Simulation summary

Task: estimate the r2SCAN result for Rb<sub>3</sub>K<sub>2</sub>ReO<sub>6</sub> (C2/m).
Answer: average Rb Bader charge 0.84 e, average K Bader charge 0.84 e, average Re Bader charge 3.07 e and average O Bader charge -1.21 e

Q: What does r2SCAN give for BaNiAs<sub>2</sub> (Cmcm)?
A: The average Ba Bader charge is 1.27 e, the average Ni Bader charge is 0.00 e and the average As Bader charge is -0.64 e.

Task: estimate the r2SCAN result for BaAu2GaGe (P4/nmm).
Answer: average Ba Bader charge 1.31 e, average Au Bader charge -0.87 e, average Ga Bader charge 0.35 e and average Ge Bader charge 0.07 e

Task: estimate the r2SCAN result for Mg<sub>14</sub>CuGa (P-6m2).
Answer: average Cu Bader charge -3.19 e and average Ga Bader charge -2.79 e

Task: estimate the r2SCAN result for CdBO<sub>2</sub>(OH) (P2<sub>1</sub>/c).
Answer: average Cd Bader charge 1.41 e, average H Bader charge 0.64 e, average B Bader charge 2.41 e and average O Bader charge -1.49 e

Task: estimate the r2SCAN+U result for Ca<sub>2</sub>InMoO<sub>6</sub> (C2/m).
Answer: average Ca Bader charge 1.61 e, average In Bader charge 1.99 e, average Mo Bader charge 2.67 e and average O Bader charge -1.31 e

Task: estimate the r2SCAN+U+rVV10 result for VO(H2PO2)2·H2O (C2/c).
Answer: average V Bader charge 2.17 e, average H Bader charge -0.15 e, average P Bader charge 3.42 e and average O Bader charge -1.35 e

Task: estimate the r2SCAN+rVV10 result for C<sub>18</sub>H<sub>36</sub>F<sub>6</sub>N<sub>4</sub>NiO<sub>6</sub>S<sub>4</sub> (P-1).
Answer: average N Bader charge -1.06 e, average H Bader charge 0.08 e, average Ni Bader charge 0.87 e, average C Bader charge 0.33 e, average O Bader charge -1.40 e and average S Bader charge 1.76 e

Task: estimate the r2SCAN result for HoRh3B2 (P6/mmm).
Answer: average Ho Bader charge 1.66 e, average Rh Bader charge -0.49 e and average B Bader charge -0.09 e

Task: estimate the r2SCAN result for TiPt<sub>2</sub>Zn (Pmmn).
Answer: average Ti Bader charge 1.62 e, average Pt Bader charge -1.02 e and average Zn Bader charge 0.43 e

Q: What does r2SCAN give for Zn2NBr (Pna21)?
A: The average Zn Bader charge is 1.07 e, the average N Bader charge is -1.47 e and the average Br Bader charge is -0.67 e.

Task: estimate the r2SCAN+rVV10 result for Ag<sub>2</sub>AlSnTe<sub>4</sub> (I-4).
Answer: average Ag Bader charge 0.15 e, average Al Bader charge 1.97 e, average Sn Bader charge 0.73 e and average Te Bader charge -0.75 e

Task: estimate the r2SCAN result for Ni<sub>3</sub>AuGe<sub>6</sub> (R-3m).
Answer: average Ni Bader charge -0.29 e, average Au Bader charge -0.49 e and average Ge Bader charge 0.23 e

Task: estimate the r2SCAN result for Rb<sub>4</sub>PoO<sub>4</sub> (P-1).
Answer: average Rb Bader charge 0.82 e, average Po Bader charge 2.02 e and average O Bader charge -1.32 e

Task: estimate the r2SCAN result for RhPt<sub>3</sub>Ge<sub>2</sub> (Pmc2<sub>1</sub>).
Answer: average Rh Bader charge -0.10 e, average Pt Bader charge -0.46 e and average Ge Bader charge 0.74 e

Q: What does r2SCAN give for Cu<sub>6</sub>AuZn<sub>12</sub> (R-3)?
A: The average Cu Bader charge is -0.16 e, the average Au Bader charge is -0.90 e and the average Zn Bader charge is 0.16 e.

Task: estimate the r2SCAN result for D019 Co<sub>3</sub>Pt (P6<sub>3</sub>/mmc).
Answer: average Co Bader charge 0.30 e and average Pt Bader charge -0.91 e

Task: estimate the r2SCAN result for Nb<sub>3</sub>Co<sub>3</sub>Ir<sub>2</sub> (Pmmm).
Answer: average Nb Bader charge 1.18 e, average Co Bader charge -0.24 e and average Ir Bader charge -1.41 e

Task: estimate the r2SCAN result for La<sub>2</sub>Pd<sub>4</sub>Ge<sub>3</sub>Sb (P-4m2).
Answer: average La Bader charge 1.62 e, average Pd Bader charge -0.74 e, average Ge Bader charge -0.10 e and average Sb Bader charge 0.01 e

Q: What does r2SCAN give for Sr<sub>2</sub>PtP<sub>2</sub> (C2/m)?
A: The average Sr Bader charge is 1.42 e, the average Pt Bader charge is -0.89 e and the average P Bader charge is -0.97 e.

Q: What does r2SCAN+rVV10 give for MgSeO<sub>3</sub>·6H<sub>2</sub>O (R3)?
A: The average Mg Bader charge is 1.78 e, the average H Bader charge is 0.64 e, the average Se Bader charge is 2.06 e and the average O Bader charge is -1.28 e.

Q: What does r2SCAN give for LaPd<sub>6</sub>Sb<sub>4</sub> (P-6m2)?
A: The average La Bader charge is 1.54 e, the average Pd Bader charge is -0.37 e and the average Sb Bader charge is 0.17 e.

Q: What does r2SCAN+rVV10 give for Tl<sub>2</sub>Sn<sub>3</sub>Cl<sub>8</sub> (C2/m)?
A: The average Tl Bader charge is 0.77 e, the average Sn Bader charge is 1.31 e and the average Cl Bader charge is -0.69 e.

Task: estimate the r2SCAN result for Y<sub>3</sub>CoSi<sub>3</sub> (C2/m).
Answer: average Y Bader charge 1.55 e, average Co Bader charge -0.65 e and average Si Bader charge -1.33 e